Simulation summary

When a surface Cu atom (bonded to 9 Cu, and to N of the adsorbate; 0.2 Å above the adsorbate-free surface's top heavy atom; one of 2 alike) beside the adsorbed product of the step SiMe3(NMe2) → SiMe3* + NMe2* on bare Cu(111) (coverage 1.14 per nm²) is calculated with r2SCAN+rVV10 (remark: the product may have lower forms), the shortest Cu–Cu bond is 2.52 Å, the longest Cu-Cu bond distance is 2.61 Å and the Cu(surface)-N(adsorbate) bond distance is 2.02 Å.